r2SCAN run on tetragonal HoPaSi2O8 (I-4m2, tetragonal) (remark: 4f levels left out) finished: energy of formation including the spin-orbit interaction = -3.545 eV per atom
r²SCAN+rVV10 run on monoclinic Cs2Ho2PuSe6 (C2/m, monoclinic) (remark: 4f levels left out) finished: energy of formation including the spin-orbit interaction = -1.922 eV per atom
r2SCAN run on Cs2PrNpO6 (Fm-3m) (remark: 4f levels left out) finished: energy of formation including the spin-orbit interaction = -2.793 eV per atom
r²SCAN+rVV10 run on Rb2Sm2US6 (C2/m) (remark: 4f levels left out) finished: energy of formation including the spin-orbit interaction = -2.045 eV per atom
r²SCAN+rVV10 run on orthorhombic TbNpPo4 (Imm2, orthorhombic) (remark: 4f levels left out) finished: energy of formation including the spin-orbit interaction = -0.897 eV per atom
r²SCAN+rVV10 run on monoclinic HoUSe4 (C2/m, monoclinic) (remark: 4f levels left out) finished: energy of formation including the spin-orbit interaction = -1.648 eV per atom
r2SCAN run on rhombohedral Ho6NpO12 (R-3, rhombohedral) finished: energy of formation including the spin-orbit interaction = -3.851 eV per atom